With DFT-LDA, we obtain for a (100) film of HfGe2 (about 8 Å thick) an electron work function of 4.8 eV.

With r²SCAN, we obtain for the (0001) surface of η-Ni3Ti (10.3 Å film) an electron work function of 5.1 eV.

Calculations on the (110) surface of B19 TiPt in Pmma (8.2 Å film) with HSE yield an electron work function of 4.3 eV.

Calculations on the (100) surface of tetragonal AuPtMg2Ba in I4mm, No. 107 (4.4 Å film) with HSEsol yield an electron work function of 2.9 eV.

Calculations on the (100) surface of tetragonal Zn2AgMg in I-4m2, No. 119 (8.2 Å film) with HISS yield an electron work function of 3.9 eV.

With HSE, we obtain for the (010) surface of CoCu7 in P21/m (3.7 Å film) (remark: doubtful) an electron work function of 4.2 eV.

Calculations on a (001) slab of Al4NiSc2Si2 (about 9 Å thick (on the ordered crystal's own axes), with Lu for the outermost Sc) with DFT-LDA yield an electron work function of 3.3 eV.

With DFT-LDA, we obtain for a 2D sheet of rhombohedral Bi3Se4 in R-3m, No. 166 (2 layers) an electron work function of 4.8 eV.

Calculations on the (100) surface of tetragonal Nb5SiAs2 in I4/mcm, No. 140 (10.0 Å film) with TM yield an electron work function of 4.2 eV.

With GGA-PBEsol, we obtain for the (110) surface of cubic In2Ir in Fm-3m, No. 225 (4.5 Å film) an electron work function of 4.3 eV.

With HSE, we obtain for the (001) surface of monoclinic NiRhY4 in C2/c, No. 15 (10.1 Å film) an electron work function of 2.9 eV.

Calculations on the (110) surface of tetragonal ZnMoNb2 in P4/mmm, No. 123 (9.2 Å film) with GGA-PBEsol yield an electron work function of 4.8 eV.

Calculations on a (100) slab of NiCaCN (about 9 Å thick (on the ordered crystal's own axes), with Sr for the outermost Ca) with rev-vdW-DF2 yield an electron work function of 2.8 eV.

Calculations on the (0001) surface of hexagonal In3Au2 in P63/mmc, No. 194 (19.9 Å film) with HSE yield an electron work function of 3.8 eV.

With GGA-PBEsol, we obtain for the (100) surface of tetragonal AlAgMg6 in I4/mmm, No. 139 (6.7 Å film) an electron work function of 3.6 eV.

With HSE12s+SOC, we obtain for the (100) surface of YNi2Al2 in I4/mmm (3.9 Å film) an electron work function of 4.1 eV.